At the r2SCAN level, Mg4AgGa5 (space group P4/mmm) shows a perceptual lightness L* of 87, a color coordinate a* of 1, a CIELAB b* of -6 and a CIELAB chroma of 6.